HSE06-D3(BJ)//r²SCAN+rVV10 with a CCSD(T) cluster correction predicts that the etch step (*O)2SiF2 + CHF3(g) → (*O)SiF3 + *OCHF2 (CHF3 breaking the Si-O back bond; once the site has reacted with 1 HF) on amorphous SiO2 with 4.1 F per nm² (at the Si that starts bonded to F at 1.56, F at 1.57, O at 1.60 and O at 1.60 Å, whose 1.60 Å bond breaks, 1.45 nm² cell) (remark: not checked against measurements; one patch of a glass that a learned potential made; one site of one small amorphous model; the surface is metastable, as it has a lower form) has an energy change on adsorption of the intact reactant (negative if bound) of -0.29 eV and an E_rxn (product minus isolated reactants) of -0.32 eV.